First-principles data

AM05 run on SnSi3 (P21/m) finished: N(E) within ~0.4 eV of EF = 0.174 states/eV per atom
DFT-PBEsol run on Cu3Pt (Pm-3m), Mn_Cu, 1 in 24 finished: N(E) within ~0.4 eV of EF = 0.378 states/eV per atom, spin polarisation near the Fermi level = 0.79 %, total spin magnetic moment of the cell = 4.369 Bohr magnetons, largest on-site spin moment = 3.630 Bohr magnetons